DFT results

LiCe2O2S2 (space group C2/m) / DFT-HSE06 / calculated least direct gap: 0.28 eV
HoNa2O8PW (space group Ibca) / DFT-r2SCAN (remark: 4f levels left out) / calculated least direct gap: 5.38 eV / calculated band gap with spin-orbit coupling: 5.33 eV / calculated least direct gap with spin-orbit coupling: 5.33 eV
AgLiTe (space group F-43m) / DFT-r2SCAN / calculated least direct gap: 0.79 eV / calculated band gap with spin-orbit coupling: 0.58 eV
B6Sb (space group R-3m) / DFT-HSE06 / calculated least direct gap: 3.18 eV / calculated band gap with spin-orbit coupling: 2.89 eV / calculated least direct gap with spin-orbit coupling: 3.18 eV
BaClCoO2 (space group Cmcm) / DFT-HSE06 / calculated least direct gap: 3.70 eV
NaYW2O8 (space group I-4) / DFT-HSE06 / calculated least direct gap: 5.47 eV / calculated band gap with spin-orbit coupling: 5.38 eV / calculated least direct gap with spin-orbit coupling: 5.43 eV
C10H16Cl2N2O4 (space group P2_1/c) / r2SCAN+rVV10 / calculated least direct gap: 1.75 eV
AgAlO4Si (space group I-4) / DFT-r2SCAN / calculated least direct gap: 3.17 eV
LiPSe2 (space group Cc) / DFT-HSE06 / calculated least direct gap: 1.67 eV / calculated band gap with spin-orbit coupling: 1.55 eV
CsGeRbS2Se (space group C2/m) / DFT-HSE06 / calculated least direct gap: 3.19 eV / calculated band gap with spin-orbit coupling: 3.06 eV
B3EuO6 (space group C2/c) / DFT-HSE06 / calculated least direct gap: 2.84 eV
Cd6GeO8 (space group Fm-3m) / DFT-HSE06 / calculated least direct gap: 1.43 eV / calculated band gap with spin-orbit coupling: 1.41 eV
LaAcCuO4 (space group I4mm) / DFT-HSE06 / calculated least direct gap: 3.36 eV / calculated band gap with spin-orbit coupling: 2.98 eV
K2ZrF6 (potassium zirconium fluoride) (space group Cmcm) / DFT-HSE06 / calculated least direct gap: 8.26 eV / calculated band gap with spin-orbit coupling: 8.23 eV
Cu2F6Zn (space group Pnnm) / DFT-HSE06 / calculated least direct gap: 4.84 eV
CuLiO4Sn (space group C2/m) / DFT-HSE06 / calculated least direct gap: 2.55 eV / calculated band gap with spin-orbit coupling: 2.36 eV
InSe8V6 (space group P-1) / DFT-HSE06 / calculated least direct gap: 0.98 eV
Br6HoMgRb (space group P-31c) / DFT-HSE06 (remark: 4f levels left out) / calculated least direct gap: 5.69 eV
As2Ba3Sb4Sr3 (space group P-62m) / DFT-HSE06 / calculated least direct gap: 1.28 eV / calculated band gap with spin-orbit coupling: 0.36 eV / calculated least direct gap with spin-orbit coupling: 1.23 eV
FeS2 (iron disulphide) (space group C2/m) / DFT-HSE06 / calculated least direct gap: 2.49 eV / calculated band gap with spin-orbit coupling: 1.82 eV
GeSe2Zn (space group R3m) / r2SCAN+rVV10 / calculated least direct gap: 1.42 eV
LaMoO4 (space group P4/nbm) / DFT-HSE06 / calculated least direct gap: 1.55 eV
Ba2O5Sc2 (space group Pnma) / DFT-HSE06 / calculated least direct gap: 4.16 eV / calculated band gap with spin-orbit coupling: 4.16 eV
F2OSeTb2 (space group P6_3/m) / DFT-HSE06 (remark: 4f levels left out) / calculated least direct gap: 3.83 eV